Calculations on C in Si(001) under −4% strain exposed to Sb at Δμ_Sb = −0.02 eV with DFT (r2SCAN) yield a surface energy γ of 0.375 J m-2, a clearing chemical potential of -0.940 eV, a margin to a phase boundary of 0.92 eV and a segregation energy ΔE_seg of 0.316 eV.

Calculations on Ge in Si(001) under −3% strain exposed to Sb at Δμ_Sb = −0.25 eV with LDA yield a surface energy γ of 0.749 J m-2, a clearing chemical potential of -0.830 eV, a margin to a phase boundary of 0.58 eV and a segregation energy ΔE_seg of -0.0532 eV.